rhombohedral MgCN$_2$ (#166) was studied in DFT (LDA), where its volume equals 10.4 Å³ per atom.